monoclinic ThPdSe2 [P21/c, no. 14] was studied in DFT (r2SCAN), where its density equals 9.11 g/cm³, its energy above competing phases equals 31 meV/atom and its cohesive energy equals 5.29 eV/atom.
trigonal V2Tl2Na2O7 [P-3, no. 147] was studied in DFT (r2SCAN), where its density equals 5.55 g/cm³ and its cohesive energy equals 4.87 eV/atom.